crystal & case & theory & remark & electron-impact total ionization cross section (TICS) at 50 eV [Å²] & electron-impact total ionization cross section (TICS) at 70 eV [Å²] & electron-impact total ionization cross section (TICS) at 100 eV [Å²] & electron-impact total ionization cross section (TICS) at 200 eV [Å²] & electron-impact total ionization cross section (TICS) at 500 eV [Å²] & electron-impact total ionization cross section (TICS) at 1000 eV [Å²] \\
\hline
gaseous Pd(MeCp)(allyl) & name: (allyl)(methylcyclopentadienyl)palladium & binary-encounter-Bethe (BEB) theory on Hartree-Fock orbitals with an ωB97M-V threshold & not checked against measurements & 24.8 & 26.3 & 25.7 & 20.6 & 12.2 & 7.45 \\
gaseous Ir(Me-amd)(cod) & name: (1,5-cyclooctadiene)(N,N'-dimethylacetamidinato)iridium & binary-encounter-Bethe (BEB) theory on G0W0 levels//ωB97X-D3(BJ) & not checked against measurements & 46.3 & 48.1 & 46.3 & 36.3 & 21.1 & 12.7 \\
gaseous TaMeCl2 & name: dichloro(methyl)tantalum & binary-encounter-Bethe (BEB) theory on G0W0 levels//ωB97X-D3(BJ) & not checked against measurements; a ground state's spin is unsure & 15.3 & 15.7 & 14.9 & 11.5 & 6.58 & 3.95 \\
gaseous SiH2(NCMe) & name: (acetonitrile)dihydridosilicon & binary-encounter-Bethe (BEB) theory on G0W0 levels//ωB97X-D3(BJ) & not checked against measurements & 11.6 & 11.8 & 11.0 & 8.38 & 4.77 & 2.86 \\
gaseous BCl(NH3) & name: amminechloroboron & binary-encounter-Bethe (BEB) theory on G0W0 levels//ωB97X-D3(BJ) & not checked against measurements & 9.36 & 9.57 & 9.05 & 6.92 & 3.95 & 2.37 \\
gaseous Cu(nacnac)(CNMe) & name: (N,N'-dimethyl-2,4-pentanediiminato)(methyl isocyanide)copper & binary-encounter-Bethe (BEB) theory on G0W0 levels//ωB97X-D3(BJ) & not checked against measurements & 33.6 & 35.9 & 35.5 & 29.3 & 18.0 & 11.2 \\
gaseous MgCp2(NH3) & name: amminebis(cyclopentadienyl)magnesium & binary-encounter-Bethe (BEB) theory on G0W0 levels//ωB97X-D3(BJ) & not checked against measurements & 30.6 & 31.7 & 30.3 & 23.5 & 13.5 & 8.15 \\
gaseous AlMe2 & name: dimethylaluminium & binary-encounter-Bethe (BEB) theory on G0W0 levels//ωB97X-D3(BJ) & not checked against measurements & 10.3 & 10.4 & 9.69 & 7.27 & 4.09 & 2.43 \\
gaseous HfCpMe & name: (cyclopentadienyl)(methyl)hafnium & binary-encounter-Bethe (BEB) theory on G0W0 levels//ωB97X-D3(BJ) & not checked against measurements; spin-contaminated & 21.5 & 21.9 & 20.8 & 15.9 & 9.15 & 5.50 \\
gaseous BMe2(AsH3) & name: (arsine)dimethylboron & binary-encounter-Bethe (BEB) theory on G0W0 levels//ωB97X-D3(BJ) & not checked against measurements & 14.8 & 15.0 & 14.1 & 10.6 & 5.95 & 3.55 \\